Within N12, a neutral Nb vacancy in NbWSi3C5 (P3m1) (40-atom cell, from the pure elements) (remark: doubtful: it includes the strain energy of another functional's geometry) is found to have an E_f of 3.86 eV.
Within PBEsol, the neutral point defect Sc(Pt) (site 3 of 3) in AlPt₄Sc₂Si₃ (P4̄m2) (40-atom host supercell, chemical potentials taken from the elemental phases) is found to have an E_f of 3.33 eV.
Within OFR2, the neutral point defect V(N) (next to 4 Al) in Al₃GaN₂As₂ (Pm) (32-atom host supercell, chemical potentials taken from the elemental phases) (remark: doubtful: it includes the strain energy of another functional's geometry) is found to have an E_f of 3.81 eV.
Within mBEEF, the neutral point defect V(Se) in PbSe (P3̄m1) (lead-rich, 36 atoms/cell) (remark: doubtful: it includes the strain energy of another functional's geometry) is found to have an E_f of 0.72 eV.
Within SevenNet-0 (machine-learned potential), a neutral I vacancy (14-fold site) in InPb2I5 (Fmmm) (32-atom cell, from the pure elements) is found to have an E_f of 0.46 eV.
Within PET-OMAD-S (machine-learned potential), the neutral point defect Sb(Pd) (6-fold site) in Pd₆BaSb₄ (P6̄m2) (33-atom host supercell, chemical potentials taken from the elemental phases) is found to have an E_f of 1.60 eV.
The neutral point defect V(Nb) (site 1 of 2) in Mo₄Nb₃Ta (Pmmm) (32-atom host supercell, chemical potentials taken from the elemental phases) was studied in PET-OMAD-S (machine-learned potential), where its E_f equals 4.46 eV.
Within vdW-DF2, the neutral point defect V(Cu) (next to 4 Al, 3 Cu and 4 Ir) in Al₃Cu₃Ir₂ (P3m1) (32-atom host supercell, chemical potentials taken from the elemental phases) (remark: doubtful: it includes the strain energy of another functional's geometry) is found to have an E_f of -0.70 eV.